Simulation summary

When LaHfBi₃ (space group #57) is calculated with r2SCAN+rVV10, the resistivity–mean free path product along the worst axis is 211 ×10⁻¹⁶ Ω m².
When RuOF (space group P41212) is calculated with r2SCAN, the PDOS(EF) of ruthenium 4d orbitals per eV per atom of Ru is 0.054, the PDOS(EF) of oxygen 2p orbitals per eV per atom of O is 0.014 and the PDOS(EF) of fluorine 2p orbitals per eV per atom of F is 0.004.
When ScPd₂Si (space group #62) is calculated with r2SCAN, the reflectivity (450 nm) is 45 %, the reflectivity (550 nm) is 50 %, the reflectivity (633 nm) is 54 % and the reflectivity (650 nm) is 54 %.
We ran HSE06 on Cs₂CoNbS₄ (space group #2) and found that its theoretical bandgap is 2.46 eV.